Simulation summary

C₃Mg₂ (space group C2/m) by r2SCAN => electrons' distance to the next band at their edge 0.63 eV, holes' least distance to the next band, among the states near their edge 0.39 eV, hole mass in the lightest direction 0.59 mₑ, hole mass in the heaviest direction 4.14 mₑ, distance from the holes' edge to the other spin's 0.00 eV, holes' distance to the next band at their edge 0.94 eV
F₆Li₂Sn (space group P-31m) by r2SCAN+rVV10 => electrons' distance to the next band at their edge 4.98 eV, holes' least distance to the next band, among the states near their edge 0.03 eV, hole mass in the lightest direction 4.03 mₑ, hole mass in the heaviest direction 18.36 mₑ, distance from the holes' edge to the other spin's 0.00 eV, holes' distance to the next band at their edge 0.39 eV
ClHOZn (space group P6₃mc) by r2SCAN+rVV10 => electrons' distance to the next band at their edge 2.10 eV, holes' least distance to the next band, among the states near their edge 0.00 eV, hole mass in the lightest direction 2.02 mₑ, hole mass in the heaviest direction 16.23 mₑ, distance from the holes' edge to the other spin's 0.00 eV, holes' distance to the next band at their edge 0.00 eV
MnSe (space group P63mc) by r2SCAN+rVV10 => electrons' distance to the next band at their edge 0.07 eV, holes' least distance to the next band, among the states near their edge 0.00 eV, hole mass in the lightest direction 0.99 mₑ, hole mass in the heaviest direction 7.92 mₑ, distance from the holes' edge to the other spin's 0.00 eV, holes' distance to the next band at their edge 0.23 eV
ClF₂Ga (space group P4/ncc) by r2SCAN => electrons' distance to the next band at their edge 1.41 eV, holes' least distance to the next band, among the states near their edge 0.00 eV, hole mass in the lightest direction 1.33 mₑ, hole mass in the heaviest direction 15.39 mₑ, distance from the holes' edge to the other spin's 0.00 eV, holes' distance to the next band at their edge 0.00 eV
F₂O₄SSn (space group P2₁/c) by r2SCAN+rVV10 => electrons' distance to the next band at their edge 0.65 eV, holes' least distance to the next band, among the states near their edge 0.00 eV, hole mass in the lightest direction 2.55 mₑ, hole mass in the heaviest direction 12.73 mₑ, distance from the holes' edge to the other spin's 0.00 eV, holes' distance to the next band at their edge 0.14 eV
AlAs₃Ga₂Ge₃O₁₈ (space group P4₂nm) by r2SCAN+rVV10 => electrons' distance to the next band at their edge 0.57 eV, holes' least distance to the next band, among the states near their edge 0.00 eV, hole mass in the lightest direction 1.30 mₑ, hole mass in the heaviest direction 2.31 mₑ, distance from the holes' edge to the other spin's 0.00 eV, holes' distance to the next band at their edge 0.10 eV
F₆SnSr (space group P4₂/m) by r2SCAN => electrons' distance to the next band at their edge 1.06 eV, holes' least distance to the next band, among the states near their edge 0.01 eV, hole mass in the lightest direction 3.05 mₑ, hole mass in the heaviest direction 30.47 mₑ, distance from the holes' edge to the other spin's 0.00 eV, holes' distance to the next band at their edge 0.07 eV
B₂O₆SnZn (space group R-3) by r2SCAN+rVV10 => electrons' distance to the next band at their edge 3.11 eV, holes' least distance to the next band, among the states near their edge 0.25 eV, hole mass in the lightest direction 1.41 mₑ, hole mass in the heaviest direction 3.86 mₑ, distance from the holes' edge to the other spin's 0.00 eV, holes' distance to the next band at their edge 0.51 eV
AlGa₂InO₆ (space group Pna2₁) by r2SCAN+rVV10 => electrons' distance to the next band at their edge 2.74 eV, holes' least distance to the next band, among the states near their edge 0.00 eV, hole mass in the lightest direction 11.64 mₑ, hole mass in the heaviest direction 15.66 mₑ, distance from the holes' edge to the other spin's 0.00 eV, holes' distance to the next band at their edge 0.00 eV
Ba₇F₈S₃ (space group R-3m) by r2SCAN+rVV10 => electrons' distance to the next band at their edge 0.23 eV, holes' least distance to the next band, among the states near their edge 0.00 eV, hole mass in the lightest direction 3.58 mₑ, distance from the holes' edge to the other spin's 0.00 eV, holes' distance to the next band at their edge 0.00 eV
KNa₂NbS₄ (space group P-42₁c) by r2SCAN+rVV10 => electrons' distance to the next band at their edge 0.03 eV, holes' least distance to the next band, among the states near their edge 0.09 eV, hole mass in the lightest direction 1.84 mₑ, hole mass in the heaviest direction 2.68 mₑ, distance from the holes' edge to the other spin's 0.00 eV, holes' distance to the next band at their edge 0.09 eV